{"formula": "an isolated pair of neutral F and Bi atoms", "case": "lowest electronic state found, relative to the separate atoms", "xc": "scalar-relativistic ωB97M-V", "remark": "not checked against measurements", "interaction energy ΔE_int at 0.6 Å [eV]": 657.9, "interaction energy ΔE_int at 0.7 Å [eV]": 385.6, "interaction energy ΔE_int at 0.8 Å [eV]": 236.0}
{"formula": "neutral Cu atom interacting with a neutral Pb atom in vacuum", "case": "lowest electronic state found, relative to the separate atoms", "xc": "scalar-relativistic r²SCAN", "remark": "not checked against measurements", "interaction energy ΔE_int at 0.8 Å [eV]": 508.5, "interaction energy ΔE_int at 0.9 Å [eV]": 314.5}
{"formula": "neutral Zr atom interacting with a neutral Ba atom in vacuum", "case": "lowest electronic state found, relative to the separate atoms", "xc": "scalar-relativistic Hartree-Fock", "remark": "not checked against measurements", "interaction energy ΔE_int at 0.8 Å [eV]": 651.1, "interaction energy ΔE_int at 0.9 Å [eV]": 423.4, "interaction energy ΔE_int at 1 Å [eV]": 285.9, "interaction energy ΔE_int at 1.1 Å [eV]": 196.1, "interaction energy ΔE_int at 1.2 Å [eV]": 135.3, "interaction energy ΔE_int at 1.3 Å [eV]": 93.76}
{"formula": "neutral S atom interacting with a neutral Ga atom in vacuum", "case": "lowest electronic state found, relative to the separate atoms", "xc": "scalar-relativistic MP2", "remark": "not checked against measurements", "interaction energy ΔE_int at 0.5 Å [eV]": 972.5, "interaction energy ΔE_int at 0.6 Å [eV]": 539.7, "interaction energy ΔE_int at 0.7 Å [eV]": 301.5, "interaction energy ΔE_int at 0.8 Å [eV]": 177.6, "interaction energy ΔE_int at 0.9 Å [eV]": 110.0, "interaction energy ΔE_int at 1 Å [eV]": 70.36}
{"formula": "an isolated pair of neutral Ar and Hg atoms", "case": "lowest electronic state found, relative to the separate atoms", "xc": "scalar-relativistic r²SCAN", "remark": "not checked against measurements", "interaction energy ΔE_int at 3.5 Å [eV]": 0.006}
{"formula": "an isolated pair of neutral Ga and Ba atoms", "case": "lowest electronic state found, relative to the separate atoms", "xc": "scalar-relativistic MP2", "remark": "not checked against measurements", "interaction energy ΔE_int at 0.9 Å [eV]": 301.7, "interaction energy ΔE_int at 1 Å [eV]": 191.8, "interaction energy ΔE_int at 1.1 Å [eV]": 126.7, "interaction energy ΔE_int at 1.2 Å [eV]": 85.90, "interaction energy ΔE_int at 1.3 Å [eV]": 59.05, "interaction energy ΔE_int at 1.4 Å [eV]": 40.86}
{"formula": "an isolated pair of neutral Kr and Au atoms", "case": "lowest electronic state found, relative to the separate atoms", "xc": "scalar-relativistic MP2", "remark": "not checked against measurements", "interaction energy ΔE_int at 0.5 Å [eV]": 3355.1, "interaction energy ΔE_int at 0.6 Å [eV]": 1788.8, "interaction energy ΔE_int at 0.7 Å [eV]": 1036.3, "interaction energy ΔE_int at 0.8 Å [eV]": 628.6, "interaction energy ΔE_int at 0.9 Å [eV]": 386.8, "interaction energy ΔE_int at 1 Å [eV]": 240.3}
{"formula": "neutral Be atom interacting with a neutral Cr atom in vacuum", "case": "lowest electronic state found, relative to the separate atoms", "xc": "scalar-relativistic MP2", "remark": "not checked against measurements", "interaction energy ΔE_int at 2.2 Å [eV]": -0.355}